RuRh2Al3 in P4/mmm, Pb atom occupying an Al lattice site (8-fold site), sublattice concentration 1/12 by GAM → electronic density of states near the Fermi level (within about 0.4 eV) 0.311 states/eV per atom
Sc5Ge3 in P6_3/mcm, Hf atom occupying a Sc lattice site (8-fold site), sublattice concentration 1/20 by OFR2 → electronic density of states near the Fermi level (within about 0.4 eV) 0.642 states/eV per atom